amorphous InGaZnO4 of low density (5.24 g/cm³), Ga atom (bonded to 4 O at 1.81 to 1.86 Å) (the lower in coupling of 2 such), defect-free, quenched sample 8 by r2SCAN with semicore states (remark: such values missed their lab check; a learned potential made the glass) -> quadrupole coupling C_Q of ⁷¹Ga -7.5 MHz